DFT results

At the r2SCAN+rVV10 level, tricarbonyl(1,3-cyclohexadiene)ruthenium adsorbed on a full inhibitor layer of 3-hexyne (bound by hexyne → C6H9* + ½ H2; 3.2 per nm²) on clean Ru(0001) surface (cell footprint 1.57 nm²) (remark: not checked against measurements) shows an E_ads of the molecule (negative = bound) of -0.53 eV.
At the r2SCAN+rVV10 level, bis(tert-butylimido)bis(dimethylamido)molybdenum adsorbed on a full inhibitor layer of trimethoxy(propyl)silane (bound by Si(nPr)(OMe)3 → SiC5H13O2* + CH3O*; 1.7 per nm²) on bare TiN(100) surface (cell footprint 1.78 nm²) (remark: not checked against measurements; its electronic state is in doubt) shows an E_ads of the molecule (negative = bound) of -0.72 eV.
According to r2SCAN+rVV10, tricarbonyl(trimethylenemethane)ruthenium adsorbed on a full inhibitor layer of aniline (bound by aniline + OH* → C6H6N* + H2O; 2.3 per nm²) on hydroxylated monoclinic ZrO2(-111), with 4.5 bridging OH per nm² (1.33 nm² cell) (remark: not checked against measurements) has an E_ads of the molecule (negative = bound) of -0.88 eV.
At the HSE06-D3(BJ)//r2SCAN+rVV10 level, tricarbonyl(trimethylenemethane)ruthenium adsorbed on a full inhibitor layer of (dimethylamino)trimethylsilane (bound by SiMe3(NMe2) + H* → SiC3H9* + C2H7N; 2.0 per nm²) on β-Si3N4(0001) with 6.0 OH/nm² and 6.0 NH/nm² (cell footprint 1.50 nm²) (remark: not checked against measurements; the slab has a lower form) shows an E_ads of the molecule (negative = bound) of -0.47 eV.
At the HSE06-D3(BJ)//r2SCAN+rVV10 level, SiHCl3 adsorbed on Si0.5Ge0.5(100)-(2×1), with one Cl on each dimer atom (1.22 nm² cell) (remark: not checked against measurements; one random arrangement of the alloy) shows an E_ads of the molecule (negative = bound) of -0.36 eV.
According to optB88-vdW//r2SCAN+rVV10, tetrakis(dimethylamido)hafnium adsorbed on a full inhibitor layer of bis(dimethylamino)dimethylsilane (bound by SiMe2(NMe2)2 + H* → SiC4H12N* + C2H7N; 2.1 per nm²), less one molecule per cell, on a-SiO2 with a surface OH coverage of 4.1 per nm² (cell footprint 1.45 nm²) (remark: not checked against measurements; one patch of a glass that a learned potential made; the reference layer relaxed to a lower form; the slab has a lower form) has an E_ads of the molecule (negative = bound) of -1.13 eV.
At the r2SCAN+rVV10 level, RuO4 adsorbed on a full inhibitor layer of 1-hexyne (bound by BuCCH → C6H9* + ½ H2; 6.1 per nm²) on bare Cu(111) (1.48 nm² cell) (remark: not checked against measurements; it binds more strongly between the inhibitors; the adsorbed precursor is ionized, so this holds only at about one per cell) shows an E_ads of the molecule (negative = bound) of -1.09 eV.
At the r2SCAN+rVV10 level, MoO2Cl2 adsorbed on a full inhibitor layer of trimethoxy(phenyl)silane (bound by SiPh(OMe)3 → SiC9H13O3* + ½ H2; 1.3 per nm²), less one molecule per cell, on clean Mo(110) surface (cell footprint 1.54 nm²) (remark: not checked against measurements) shows an E_ads of the molecule (negative = bound) of -5.49 eV.
At the HSE06-D3(BJ)//r2SCAN+rVV10 level, bis(ethylcyclopentadienyl)ruthenium adsorbed on a full inhibitor layer of (dimethylamino)trimethylsilane (bound by SiMe3(NMe2) + H* → SiC3H9* + C2H7N; 2.7 per nm²) on W native oxide, modeled as a-WO3 with 4.1 OH/nm² (cell footprint 1.46 nm²) (remark: not checked against measurements; one patch of a glass that a learned potential made) shows an E_ads of the molecule (negative = bound) of -0.75 eV.
According to r2SCAN+rVV10, HfCl4 adsorbed on a full inhibitor layer of methanesulfonic acid (bound by MeSO3H → CH3SO3* + ½ H2; 6.1 per nm²) on clean W(110) surface (cell footprint 1.48 nm²) (remark: not checked against measurements) has an E_ads of the molecule (negative = bound) of -1.10 eV.
According to rev-vdW-DF2//r2SCAN+rVV10, H2 adsorbed on amorphous Al2O3 with 7.2 OH per nm², carrying the product of O-H* + Ru(tmm)(CO)3 → O-Ru(CO)3(tmm·H)* (1.11 nm² cell) (remark: not checked against measurements; one patch of a glass that a learned potential made; the precursor's own reaction is doubtful; the slab has a lower form) has an E_ads of the molecule (negative = bound) of -0.12 eV.
According to r2SCAN+rVV10, tetrakis(dimethylamido)hafnium adsorbed on a full inhibitor layer of acetic acid (bound by AcOH + OH* → C2H3O2* + H2O; 5.7 per nm²) on wurtzite CoO(0001) with 5.7 bridging OH per nm² (a model of cobalt's native oxide) (1.40 nm² cell) (remark: not checked against measurements) has an E_ads of the molecule (negative = bound) of -0.58 eV.
At the HSE06-D3(BJ)//r2SCAN+rVV10 level, RuO4 adsorbed on a-HfO2 with a surface OH coverage of 6.7 per nm² (cell footprint 1.19 nm²) (remark: not checked against measurements; a structure isn't fully relaxed; one patch of a glass that a learned potential made) shows an E_ads of the molecule (negative = bound) of -0.76 eV.